Computed values

N/Cu(111) with 13.7 N atoms nm⁻² adsorbed on the originally clean surface (0.66 nm² cell) was studied in r²SCAN+rVV10 (remark: a rebuilt layer, which a real surface needn't reach; this method missed its lab check on level shifts), where its work function equals 5.05 eV and its change in work function from the unmodified surface equals 0.10 eV. Within r²SCAN+rVV10, pseudomorphic Ir on monolayer WSe2 (3 monolayers) is found to have a work function of 4.65 eV, a shortest distance from the first layer to substrate Se of 2.50 Å, a Bader charge per atom of the first layer of -0.10 e, a magnitude of the top layer's Hirshfeld spin moment per atom of 1.11 μB and a top layer's d-band centre relative to the Fermi level of -2.05 eV. the clean (100) surface of cubic TaN after uptake of 2.6 O atoms/nm² (0.77 nm² cell) was studied in rev-vdW-DF2//r²SCAN+rVV10 (remark: a rebuilt layer, which a real surface needn't reach; r2SCAN+rVV10's magnetism here may be an artefact; the starting surface has a lower form), where its work function equals 5.06 eV and its change in work function from the unmodified surface equals 1.55 eV. an adlayer of cymene on Ru(10-15) (1.69 nm² cell, cymene: p-cymene) was studied in rev-vdW-DF2, where its work function (2.4 per nm²) equals 3.29 eV and its mean Bader charge per adsorbate (2.4 per nm²) equals -0.49 e. Within r²SCAN+rVV10, Pt on Al(100) in pseudomorphic registry (1 monolayer) is found to have a work function of 5.07 eV, a shortest distance from the first layer to substrate Al of 2.50 Å, a magnitude of the top layer's Hirshfeld spin moment per atom of 0.00 μB and a top layer's d-band centre relative to the Fermi level of -2.97 eV. the (112) facet of tetragonal WSi2, Si-terminated, with adsorbed N(CH3)2 (1.24 nm² cell) was studied in rev-vdW-DF2, where its work function (0.8 per nm²) equals 4.25 eV, its mean Bader charge per adsorbate (0.8 per nm²) equals -0.73 e, its work function (1.6 per nm²) equals 4.00 eV, its mean Bader charge per adsorbate (1.6 per nm²) equals -0.74 e, its work function (2.4 per nm²) equals 3.86 eV and its mean Bader charge per adsorbate (2.4 per nm²) equals -0.74 e. A free-standing (111) nanofilm (thickness 1.18 nm) of scandium trialuminide in Pm-3m, #221 (5 atomic layers, with 3.5 H atoms/nm² adsorbed in an ordered layer on the top face) was studied in PBEsol on rescaled r²SCAN geometries (remark: this method missed its lab check on elements' work functions), where its work function (mean of the top and bottom faces) equals 4.23 eV. pseudomorphic Mo on Ta(110) (3 monolayers) was studied in r²SCAN+rVV10, where its work function equals 4.50 eV, its shortest distance from the first layer to substrate Ta equals 2.75 Å, its Bader charge per atom of the first layer equals -0.18 e, its magnitude of the top layer's Hirshfeld spin moment per atom equals 0.00 μB and its top layer's d-band centre relative to the Fermi level equals -0.09 eV. A free-standing 1.09 nm thick (110) film of Ir in Fm-3m (8 atomic layers, with 9.5 H atoms/nm² adsorbed in an ordered layer on the top face) was studied in r2SCAN (remark: this method missed its lab check on elements' work functions), where its work function (mean of the top and bottom faces) equals 5.23 eV. surface-bound Al(CH3) on the (321) facet of molybdenum (1.11 nm² cell) was studied in rev-vdW-DF2, where its work function (5.4 per nm²) equals 4.31 eV, its mean Bader charge per adsorbate (5.4 per nm²) equals 0.31 e, its work function (8.1 per nm²) equals 4.22 eV, its mean Bader charge per adsorbate (8.1 per nm²) equals 0.28 e, its work function (9.0 per nm²) equals 4.22 eV and its mean Bader charge per adsorbate (9.0 per nm²) equals 0.30 e. A free-standing 1.47 nm thick (110) film of RhAl in Pm-3m (7 atomic layers) was studied in PBEsol on rescaled r²SCAN geometries (remark: this method missed its lab check on elements' work functions), where its work function equals 4.98 eV. Within rev-vdW-DF2, N adlayer on the Ni(111) surface (0.85 nm² cell) (remark: lies above a mixture of thinner and denser layers in rev-vdW-DF2) is found to have a work function (11.8 per nm²) of 6.38 eV, a mean Bader charge per adsorbate (11.8 per nm²) of -0.80 e, a work function (17.7 per nm²) of 7.58 eV and a mean Bader charge per adsorbate (17.7 per nm²) of -0.51 e. Within rev-vdW-DF2, an adlayer of Cp on Si-terminated hexagonal MoSi2(10-11) (1.07 nm² cell) (remark: the surface itself rearranges) is found to have a work function (4.7 per nm²) of 3.80 eV and a mean Bader charge per adsorbate (4.7 per nm²) of -1.25 e. atomic F adlayer on Si-terminated Mo5Si3(110) (1.01 nm² cell) was studied in rev-vdW-DF2 (remark: the surface itself rearranges; at best metastable in rev-vdW-DF2), where its work function (15.9 per nm²) equals 7.07 eV and its mean Bader charge per adsorbate (15.9 per nm²) equals -0.79 e. an adlayer of OH on the Si termination of C54-structured TiSi2(111) (1.36 nm² cell) was studied in rev-vdW-DF2 (remark: the surface itself rearranges; may be far too high, as forms that rebuild the surface were set aside), where its work function (8.8 per nm²) equals 3.46 eV, its mean Bader charge per adsorbate (8.8 per nm²) equals -0.82 e, its work function (11.0 per nm²) equals 3.71 eV, its mean Bader charge per adsorbate (11.0 per nm²) equals -0.81 e, its work function (13.2 per nm²) equals 4.01 eV and its mean Bader charge per adsorbate (13.2 per nm²) equals -0.81 e. A free-standing 2.32 nm thick (110) film of RuAl in Pm-3m (11 atomic layers) was studied in RPBE on rescaled r²SCAN geometries (remark: this method missed its lab check on elements' work functions), where its work function equals 4.60 eV.